We ran a model fitted to full electron-phonon transport (PBEsol, on bands fitted to HSE06's) on MoO3 (molybdenum(VI) oxide) [Ama2, no. 40] (carriers: holes) (remark: not converged) and found that its maximum p-type power factor (direction-averaged, from a model fitted to full matrix elements) is 7.6 μW/(cm K²). We ran TASK on Ti6Sn7O26 [C2/c] and found that its computed offset of the lowest direct gap above the band gap from the TASK meta-GGA is 0.00 eV. When Hf3Ti2B8Sb [P-6m2] is calculated with r²SCAN, the net magnetization is 0.0 μ_B/atom. We ran the Bethe-Salpeter equation for an X-ray absorption spectrum (on r²SCAN's bands) on Rb3LiBr4 [P4/nmm] and found that its BSE-calculated cross-section σ at the first peak of the lithium K-edge NEXAFS spectrum is 15.3 Mb.